First-principles data

r2SCAN+rVV10 predicts that the reaction H2 → H* + H* (dissociative adsorption) on clean amorphous InGaZnO4 surface (cell area 1.16 nm²) (remark: one patch of a glass that a learned potential made) has a highest occupied level of the slab (before the step, relative to vacuum) of -7.25 eV, a lowest unoccupied level of the slab (before the step, relative to vacuum) of -5.33 eV and a change in the cell's outward dipole (at the transition state, from the surface before the step) of 0.12 e Å.
r2SCAN-D4//PBE0-D3(BJ) predicts that the gas-phase reaction MnCp(CO)2(NMe3) → MnCp(CO)(NMe3) + CO (remark: this method missed its lab check; a ground state's spin is unsure) has a bond dissociation enthalpy at 298 K of 200.9 kJ/mol.
r²SCAN gives an O vacancy occupied by a single H atom in amorphous In-Ga-Zn-O (In:Ga:Zn = 1:3:2) (defect charge +1, H bridging two In at 1.88 and 1.95 Å, H to nearest O 2.84 Å) (remark: a learned potential made the glass; this method's wavenumbers just missed their lab check) a highest harmonic wavenumber of H of 1470 cm-1 and a Bader charge of H of -0.45 e.
GGA-PBEsol predicts that the band of the rock of SiH3 bonded to Ge (2 modes per cell) at the reacting site after the step Si2H6(g) → SiH3* + SiH3* (at the two atoms of one dimer (bare Si and bare Ge)) on Si(001)-(2×1) surface terminated with hydrogen except at the reaction site (2.4 nm² surface cell) (remark: the product may have lower forms) has a harmonic wavenumber (intensity-weighted mean) of 475 cm-1.
transition-state theory on HSE06-D3(BJ)//r2SCAN+rVV10 gives the reaction O-H* + MoCl5 → O-MoCl4* + HCl at a full inhibitor layer of butyltrihydroxysilane (bound by Si(nBu)(OH)3 + OH* → SiC4H11O3* + H2O; 3.6 per nm²), less one molecule per cell, on amorphous Al2O3 with 7.2 OH per nm² (1.11 nm² cell, gas at 10 Pa) (remark: not checked against measurements; an unconfirmed saddle; one patch of a glass that a learned potential made; the reference layer relaxed to a lower form; the slab has a lower form; with estimated vibrations) a Arrhenius activation energy of the reaction from the adsorbed state (400 °C) of 0.18 eV, a log10 of the rate constant of the reaction from the adsorbed state in s⁻¹ (400 °C) of 11.8 and a log10 of the reaction probability per collision (400 °C) of 0.0.
LDA on r2SCAN+rVV10 geometries predicts that a free-standing (010) film of 4 cation layers cut from polar orthorhombic (Pca21) HfO2 (polar axis c, bare) (remark: not checked against measurements; it may have no barrier to the lower form; only metastable) has a surface energy (mean of both faces) of 2.1 J/m2, an energy relative to the bulk monoclinic (P21/c) phase of 918.0 meV per cation and a magnitude of the difference between its faces' vacuum levels of 0.00 eV.
a collision-limit estimate on PBE0-D3(BJ) predicts that the gas-phase reaction SiCl2 → SiCl + Cl (remark: not checked against measurements) has a log10 of an upper bound on the high-pressure rate constant in s⁻¹ (200 °C) of -31.3, a log10 of an upper bound on the high-pressure rate constant in s⁻¹ (300 °C) of -23.0 and a log10 of an upper bound on the high-pressure rate constant in s⁻¹ (400 °C) of -17.2.
r2SCAN+rVV10//rev-vdW-DF2 predicts that the reaction Ru(cyclo[CCHCHCHCH])* → Ru* + cyclo[CCHCHCHCH]* on Ru(0001) (remark: this method puts whole depositions too far uphill) has a reaction energy (each species adsorbed separately) of 0.51 eV.
transition-state theory on rev-vdW-DF2//r2SCAN+rVV10 gives RuO4 adsorbed on a full inhibitor layer of benzotriazole (bound by benzotriazole + OH* → C6H4N3* + H2O; 2.1 per nm²) on non-crystalline SiO2 with 4.1 surface OH groups per square nanometer (cell footprint 1.45 nm², gas pressure set to 10 Pa) (remark: not checked against measurements; one patch of a glass that a learned potential made; the slab has a lower form; with estimated vibrations) a log10 of the equilibrium fractional coverage by the intact molecule, ignoring reactions (250 °C) of -7.4.
rev-vdW-DF2//r2SCAN+rVV10 predicts that the reaction N(surface) + 3/2 F2(g) → 3 F(surface) + 1/2 N2(g) on initially clean β-Si3N4(10-10) with 3.0 N/nm² replaced by F (3 F per N) (1.32 nm² supercell) (remark: not checked against measurements; a rebuilt layer, which a real surface needn't reach) has a mean reaction energy (from zero up to this coverage) of -13.30 eV.
r²SCAN predicts that a Zn atom (bonded to 4 O; 3.26 Å from the defect) at an O vacancy (charge +2; the missing O was bonded to 2 In and 2 Zn; nearest metals In at 2.0 Å, Zn at 2.4 Å, In at 2.5 Å, Zn at 3.2 Å and Zn at 3.3 Å) in a-InGaZnO (In:Ga:Zn = 1:1:2) (remark: not checked against measurements; a learned potential made the glass; includes a lasting rearrangement of the glass; without the cell's charged background, about 0.2 eV higher per unit of positive charge; with the core hole its sign may differ) has an initial-state Zn 1s binding-energy shift (relative to its element's mean in the defect-free film) of 0.05 eV and an initial-state Zn 1s binding-energy shift (relative to the same atom without the defect) of -0.14 eV.
LAK on r2SCAN geometries predicts that a Ga atom (neighbours O at 1.85, 1.85, 1.89 and 1.91 Å; nearest metal Ga at 2.99 Å; 4.38 Å from the defect) at an O vacancy (charge +1; the missing O was bonded to 3 Ga; nearest metals Ga at 1.8 Å, Ga at 1.9 Å, Ga at 2.6 Å, Ga at 3.1 Å and Ga at 3.5 Å) in am-Ga2O3 (remark: not checked against measurements; a learned potential made the glass; the isotropic part lacks core polarization; this form is never the stable one in HSE06) has an isotropic ⁶⁹Ga hyperfine coupling of 76.8 MHz, a principal ⁶⁹Ga hyperfine value (smallest in size) of 72.9 MHz, a principal ⁶⁹Ga hyperfine value (middle in size) of 73.4 MHz and a principal ⁶⁹Ga hyperfine value (largest in size) of 84.2 MHz.
transition-state theory on optB88-vdW//r2SCAN+rVV10 gives HfCl4 adsorbed on bare (100) face of TiN (cell footprint 1.16 nm², gas pressure set to 10 Pa) (remark: not checked against measurements) a log10 of the equilibrium fractional coverage by the intact molecule, ignoring reactions (250 °C) of 0.0.
scalar-relativistic Hartree-Fock predicts that an isolated neutral P–Kr atom pair (most stable electronic state found, E = 0 for the dissociated atoms) (remark: not checked against measurements) has an interaction energy (1.1 Å apart) of 80.39 eV, an interaction energy (1.2 Å apart) of 54.87 eV, an interaction energy (1.3 Å apart) of 37.42 eV, an interaction energy (1.4 Å apart) of 25.68 eV, an interaction energy (1.5 Å apart) of 17.86 eV and an interaction energy (1.6 Å apart) of 12.66 eV.
HSE predicts that a Si dangling bond (backed by three Si) near the interface of HfO2 on Si(001) (0.6 Å into the Si from interface 1, the upper (001) face of Si against HfO2, total charge 0, reaction: Si• + H2O → Si-OH + H) (remark: one path at one site in one model; the released atom ends up bonded, not free; an end point may not be fully relaxed; not checked against measurements) has an energy of the initial state relative to the neutral dangling bond alone and H2O in the gas of -0.01 eV and an energy of the final state relative to the neutral dangling bond alone and H2O in the gas of 0.34 eV.
HSE06 + Boltzmann transport with a constant mean free path predicts that ZrPtAl (P-62c, no. 190) (r2SCAN lattice parameters and atomic positions) (remark: the same calculation in r2SCAN missed its lab check; so anisotropic that a polycrystal's value can lie far from the mean) has an apparent carrier density from the size of the mean Hall coefficient at 295 K of 0.783 ×10²² cm⁻³ and a Hall mobility at 295 K per nm of mean free path of 2.87 cm²/(V s).
LC-ωPBE-D3(BJ)/SMD//B3LYP-D4 gives the aqueous cleavage of the Ge-H bond of GeH(GeH3)F-H (a cluster model of germanium) by F⁻ (3 further explicit waters, etchant at 1 mol/L, associative path) (remark: this method missed its lab check; no saddle was found, so a constrained structure stands in for it; in ωB97M-V/SMD it lies below a neighboring minimum, so is no barrier from that side) a Gibbs energy of the first transition state relative to the separated reactants (Ge-F forms, 25 °C) of 34.2 kJ/mol.
r2SCAN+rVV10 gives polar orthorhombic (Pca21) Hf0.5Zr0.5O2 with Te on 12.5% of the cation sites (stress-free, one quasi-random Hf14Zr14Te4O64 cell) a mean Born effective charge of Te of 5.54 e, a mean Born effective charge of Hf of 5.32 e, a mean Born effective charge of Zr of 5.38 e and a mean Born effective charge of O of -2.69 e.
r2SCAN on PBEsol geometries gives a random distribution of C on the Si sublattice of CoSi (P213, no. 198) (c = 6.2/100 per lattice site, or 12% relative to Si sites only) a rough share of the projected density of states at the Fermi level (on Co) of 96 %, a rough share of the projected density of states at the Fermi level (on Si) of 3 % and a rough share of the projected density of states at the Fermi level (on C) of 1 %.
ωB97M-V//PBE0-D3(BJ) predicts that the gas-phase reaction CH3C(CH2)NC(CH3)NC(CH3)CH3 → CH3C(CH2)NCNC(CH3)CH3 + CH3 (remark: not checked against measurements) has a reaction enthalpy at 298 K of 351.5 kJ/mol.
transition-state theory on optB88-vdW//r2SCAN+rVV10 (no better than guessing on published processes) predicts that the initial uptake of MoO2Br2 after the inhibitor (dimethylamino)trimethylsilane (100 Pa; a layer with a one-molecule gap in each cell wherever it stays) on clean Mo(110) vs. amorphous SiO2 with 4.1 OH/nm² (P_prec = 10 Pa) (remark: r2SCAN+rVV10 missed its lab check on sticking probabilities; first steps on ideal surfaces, not a film's selectivity; one patch of a glass that a learned potential made; the slab has a lower form; this approach missed its lab check on selectivity; uptake on Mo(110) may be too high) has a log10 of the uptake rate on Mo(110) over that on SiO2 (250 °C) of 5.9.
r2SCAN+rVV10 predicts that the reaction Hf(HCOO)* + F* + HCOOH(g) → Hf(HCOO)2* + HF(g) at a top Hf atom (originally bonded to already come out onto the surface, 6.3 Å from its site, and has 6 F) on fluorinated (-111)-oriented slab of monoclinic HfO2 with 18.3 × 10¹⁴ fluorine atoms per cm² (1.31 nm² supercell with the surface rebuilt) (remark: not checked against measurements; the surface has many rebuilt forms, and lower ones may exist; the surface is metastable, as it has a lower form) has a reaction energy of the ligand's uptake of -0.67 eV.
HSE gives regular In-O bond near the a-HfO2/a-InGaZn4O7 interface (0.7 Å into the amorphous InGaZn4O7 from interface 2, total charge 0, reaction: among the atoms of In-O + HF, a step that breaks Ga-F, Zn-O, Zn-O, Zn-O, O-Hf, Hf-O, Hf-O and O-H and forms Zn-F, Zn-O, Zn-O, O-Hf, O-Hf, Hf-O, Hf-O and O-H) (remark: one path at one site in one model; an end point may not be fully relaxed; may include a change elsewhere in the stack; not checked against measurements) an energy of the initial state relative to the neutral site alone and HF in the gas of -0.73 eV and an energy of the final state relative to the neutral site alone and HF in the gas of -0.58 eV.
HISS predicts that O vacancy with 2 added H atoms near the amorphous HfO2/amorphous InGa3Zn2O8 interface (distance from interface 1 into the amorphous HfO2: 0.2 Å) (remark: one site in one model; includes a wider rearrangement of the stack; a lower structure may be missing; the passivant doesn't stay bonded at the defect; not checked against measurements) has a binding energy (positive if bound) relative to 2 free H atoms (Fermi level at the VBM of amorphous InGa3Zn2O8) of 12.17 eV, a binding energy (positive if bound) relative to 2 free H atoms (Fermi level at mid-gap of amorphous InGa3Zn2O8) of 8.36 eV and a binding energy (positive if bound) relative to 2 free H atoms (Fermi level at the CBM of amorphous InGa3Zn2O8) of 4.55 eV.